r2SCAN+rVV10 predicts that polar o-Hf0.5Zr0.5O2 with 3.12% of the cations replaced by Ba and 1.56% of the O sites left vacant as compensation (film orientation (001), +3% biaxial strain, Zr16Hf15BaO63 simulation cell, one quasi-random structure) has an average transverse effective charge Z*T of Ba of 2.82 e, an average transverse effective charge Z*T of Hf of 5.24 e, an average transverse effective charge Z*T of Zr of 5.30 e and an average transverse effective charge Z*T of O of -2.64 e.